DFT results

When ZrNbMo2Si2 (Pmn2_1, orthorhombic) is calculated with PET-MAD-S 1.6 (machine-learned potential), the B_0 is 169 GPa. When B4AlP3Sb2 (Imm2) is calculated with PET-MAD-S 1.6 (machine-learned potential), the B_0 is 122 GPa. When VMnCoPd (Pmmm, orthorhombic) is calculated with r2SCAN (remark: doubtful), the B_0 is 142 GPa. We ran MACE-MPA-0 (machine-learned potential) on Ga3Al4P6As (R3m, rhombohedral) and found that its B_0 is 87 GPa. When PdNi2CoIn2 (Cmmm) is calculated with PET-OMat-S (machine-learned potential), the B_0 is 103 GPa. We ran LDA on CoNi2Zn (P4/mmm, tetragonal) and found that its B_0 is 218 GPa. When IrPtCo3Al5 (P4mm, tetragonal) is calculated with MACE-MPA-0 (machine-learned potential), the B_0 is 205 GPa. We ran PET-OMat-S (machine-learned potential) on BaNiPb3 (I4mm, tetragonal) (at the lattice parameters of BaPdPb3) and found that its B_0 is 34 GPa. We ran r2SCAN on TiNb2Ga3 (Cmmm, orthorhombic) and found that its B_0 is 149 GPa. When MgPd4Pt4 (I4/mmm, tetragonal) is calculated with EAM (force field), the B_0 is 225 GPa. We ran SevenNet-0 (machine-learned potential) on Mn2Rh3Ge (P-3m1, trigonal) and found that its B_0 is 173 GPa. We ran PET-OMat-S (machine-learned potential) on Cd3Sn2Se2Te3 (C2/m, monoclinic) and found that its B_0 is 30 GPa. We ran PBEsol on MgZr2Mo (P4/mmm, tetragonal) and found that its B_0 is 93 GPa. We ran PET-OMat-S (machine-learned potential) on Mn3SiTe4 (I-42m, tetragonal) (remark: not the ground state) and found that its B_0 is 32 GPa. We ran MACE-MPA-0 (machine-learned potential) on MnCoZn4 (Immm, orthorhombic) and found that its B_0 is 111 GPa. We ran EAM (force field) on Ni2Cu3 (Immm, orthorhombic) and found that its B_0 is 131 GPa.